Formula; Space group; Case; Method; Remark; Result
nickel iodide (NiI3); R-3; isolated sheet, 2 ML; rVV10; -; cleaving energy 0.36 J/m²
intermetallic Ti4IrCu; -; (110)-cut slab, roughly 8 Å in thickness, outermost Cu sites occupied by Li; r2SCAN; doubtful; E_vac − EF 3.64 eV
Heusler InCu2Zr (110); -; 9.0 Å thick layer; PBEsol; -; specific surface energy 1.66 J/m²
ordered Mg0.25Zn0.75S; P3m1; neutral vacant zinc site (site 5 of 6), 48 atoms/cell; PBEsol; -; "mean outward displacement of first-shell atoms from the defect site -0.046 Å; maximum change in position of a host atom 0.123 Å"
HoSI; Pmmn; isolated sheet, thickness 1 layer; rVV10+SOC; -; E_vac − EF 6.18 eV
intermetallic Pt4Ni3Sn (100); I4/mmm; 3.9 Å thick layer; HSE06; doubtful: the cells may be in different spin or electronic states, so their differences needn't come from the stated change; "DOS within ~0.2 eV of EF 0.345 states/eV per atom; spin polarization near the Fermi level -18.11 %; maximum local spin moment 1.322 μB"
intermetallic Ti3V2Mo; Cmmm; -; PBEsol; "not the ground state; doubtful"; "DOS within ~0.4 eV of EF 1.621 states/eV per atom; highest zone-center phonon frequency of the computed cell 265.0 cm-1"
intermetallic IrRhCoCu; P3m1; platinum replacing cobalt, on 1 of 9 sublattice sites; PBEsol; -; "cell parameter a 2.651 Å; lattice constant c 8.408 Å; ⟨d⟩ from the doped site to its 12 NNs 2.645 Å; ΔV/V (per-atom volumes) 0.992 %"
WPt2; Cmcm; (001) surface, 6.8 Å film; HSE03; -; theoretical VBM–CBM gap 0.00 eV
titanium rhodium silicide (Ti2Rh5Si); Pbam; neutral vacant titanium site, 32-atom cell, chemical potentials of the pure elements; PET-OMAD-S (machine-learned potential); -; ΔEf 3.57 eV
intermetallic Ag5Cu4 (10-11); P-3m1; 9.5 Å thick layer; r2SCAN; -; "mean nearest-neighbour (NN) spacing 2.607 Å; film thickness t from the outermost nuclear positions 9.921 Å; shortest nearest-neighbor distance 2.425 Å"
calcium silver germanide (CaAgGe2); P21/m; (010) facet, 8.5 Å thick layer; LDA; -; E_vac − EF 4.20 eV
dinickel silicide (Ni2Si); Pmmn; (010) facet, 5.6 Å thick layer; HSEsol; -; DOS within ~0.2 eV of EF 0.318 states/eV per atom
intermetallic FePd2Cu; P4/mmm; -; PBEsol; -; "DOS within ~0.4 eV of EF 0.725 states/eV per atom; spin polarization near the Fermi level -42.05 %; maximum local spin moment 3.013 μB"
niobium molybdenum selenide (Nb2Mo3Se10); Cm; isolated sheet, thickness 1 layer; HSE06+D3(BJ); -; theoretical direct band gap 0.544 eV
intermetallic PtAu4Ag; Cmmm; neutral vacant platinum site, 36 atoms/cell; r²SCAN+SOC; -; DOS within ~0.4 eV of EF 0.314 states/eV per atom
scandium bismuth telluride (Sc5BiTe4); Immm; (010) facet, 8.8 Å thick layer; LDA; -; theoretical VBM–CBM gap 0.00 eV
intermetallic Ta4Mo3 (0001); R-3m; 19.6 Å thick layer; HSE03; -; theoretical VBM–CBM gap 0.00 eV
HfZrMoN3; P63mc; neutral N vacancy (next to 3 Hf and 3 Zr), 48-atom cell; r2SCAN; -; "mean outward displacement of first-shell atoms from the defect site 0.025 Å; maximum change in position of a host atom 0.030 Å"
ordered Ba0.5Ca0.5Au5; Pmmm; neutral vacant gold site (site 1 of 5), 24 atoms/cell; r²SCAN+D3(BJ)+SOC; -; DOS within ~0.4 eV of EF 0.334 states/eV per atom
MgZn6Se7; R3m; neutral Se vacancy (site 6 of 7), 42-atom cell, from the pure elements; r²SCAN+rVV10; -; ΔEf 3.91 eV
ZnMgSiO4; Cm; gallium replacing silicon (site 1 of 2), on 1 of 4 sublattice sites; AM05; -; "net spin magnetization integrated over the cell 1 μB; maximum local spin moment 0.566 μB"
auricupride (Cu3Au); -; indium replacing copper, with 16.7% indium; WC; -; DOS within ~0.4 eV of EF 0.291 states/eV per atom
strontium copper cobalt fluoride (SrCuCo2F8); Cmmm; -; MACE-MPA-0 (machine-learned potential); without LO-TO splitting; highest-frequency Γ mode without LO–TO splitting 416 cm-1